Calculated properties

When Al₅O₆(AsO₄) in P1 is calculated with DFT-r2SCAN, the magnetization M is 0.0 Bohr magnetons per atom. When Cu₆BN in P3̄m1 is calculated with DFT-r2SCAN, the magnetization M is 0.0 Bohr magnetons per atom. We ran DFT-r2SCAN on Ti₂TaGe₂C₂ in P3̄m1 and found that its magnetization M is 0.0 Bohr magnetons per atom. When Ba₆CuSb₂ in P6̄2m is calculated with DFT-r2SCAN, the magnetization M is 0.0 Bohr magnetons per atom. When V3W2Pb2 in I4/mmm is calculated with DFT-r2SCAN, the magnetization M is 0.0 Bohr magnetons per atom. When Hg2GeSiP4 in I-4 is calculated with r2SCAN+rVV10, the magnetization M is 0.0 Bohr magnetons per atom. When AcGaO₃ in R3̄c is calculated with r2SCAN+U, the magnetization M is 0.0 Bohr magnetons per atom. When Mg₅RhPd₅Pb in P4/nmm is calculated with DFT-r2SCAN, the magnetization M is 0.0 Bohr magnetons per atom. We ran DFT-r2SCAN on MnCo₂Zn in Fm3̄m and found that its magnetization M is 0.0 Bohr magnetons per atom. We ran DFT-PBEsol on Ca3Ag8BeV16O48 in P1 and found that its magnetization M is 0.0 Bohr magnetons per atom. We ran DFT-r2SCAN on Ti₂V₁₀W₃Ag₅ in P4/mmm (remark: the magnetic order is undecided) and found that its magnetization M is 0.0 Bohr magnetons per atom. When boron monoselenide in R3m is calculated with vdW-DF-cx, the magnetization M is 0.0 Bohr magnetons per atom. We ran DFT-PBEsol on FrSm63 in Fm-3m (remark: 4f moments left out) and found that its magnetization M is 0.0 Bohr magnetons per atom. When Nb₁₄CoAl₆C₇ in P6₃/m is calculated with DFT-r2SCAN (remark: the magnetic order is undecided), the magnetization M is 0.0 Bohr magnetons per atom. We ran DFT-r2SCAN on C14 Laves phase ZrRu₂ and found that its magnetization M is 0.0 Bohr magnetons per atom. We ran DFT-r2SCAN on YNbRu2 in Fm-3m and found that its magnetization M is 0.0 Bohr magnetons per atom.